DFT results

DFT-PBEsol gives Mg5CoS6 in C2/m a DOS near E_F (about ±0.4 eV) of 0.451 states/eV per atom, a spin polarization near the Fermi level of -46.37 % and a largest atomic spin magnetic moment of 2.213 μB. HSE12s predicts that Cu5Al6 in Immm has a DOS near E_F (about ±0.4 eV) of 0.237 states/eV per atom. rVV10+U gives triuranium octoxide in Cmmm (initial structure: C222) (remark: doubtful) a DOS near E_F (about ±0.4 eV) of 0.364 states/eV per atom and a spin polarization near the Fermi level of 58.05 %. EV93 predicts that Al4B3N3As4 in R3m has a DOS near E_F (about ±0.4 eV) of 0.206 states/eV per atom. AM05 predicts that Sc4AsTeSeS in P2/m has a DOS near E_F (about ±0.4 eV) of 0.477 states/eV per atom. HISS predicts that LaCe2Sn3Bi6 in C2/m (uniaxially strained by +2% along [010]) has a DOS near E_F (about ±0.4 eV) of 0.700 states/eV per atom. DFT-r2SCAN gives CoIrSb2O8 in P-1 (biaxially strained by +1.5% in the (010) plane) a DOS near E_F (about ±0.4 eV) of 0.458 states/eV per atom, an energy relative to the unstrained structure of 2.352 meV atom⁻¹ and a mean biaxial stress (tension positive) of 2.433 GPa. OFR2 gives Fe2Pd3Au in P4/mmm (opposite spins on successive (110) layers) a DOS near E_F (about ±0.4 eV) of 0.924 states/eV per atom and a largest atomic spin magnetic moment of 3.029 μB. DFT-r2SCAN gives FePt3Ni12 in P4/mmm (constrained to the FeCo3Ni12 lattice) a DOS near E_F (about ±0.4 eV) of 0.959 states/eV per atom, a spin polarization near the Fermi level of -63.48 % and a largest atomic spin magnetic moment of 2.999 μB. r2SCAN+rVV10 predicts that LaFe4Al8 in I4/mmm (at 5 GPa) has a DOS near E_F (about ±0.4 eV) of 0.491 states/eV per atom, a spin polarization near the Fermi level of -41.21 % and a largest atomic spin magnetic moment of 1.986 μB. mBEEF gives Y6AsP4Bi in C2/m (uniaxially strained by +1.6% along [001]) a DOS near E_F (about ±0.4 eV) of 0.094 states/eV per atom. r2SCAN+D3(BJ) gives Sn4S5Te3 in P3m1 (+1% uniaxial strain along [1-100]) a DOS near E_F (about ±0.4 eV) of 0.239 states/eV per atom, an energy relative to the unstrained structure of 0.430 meV atom⁻¹ and a tension-positive uniaxial stress of 0.664 GPa.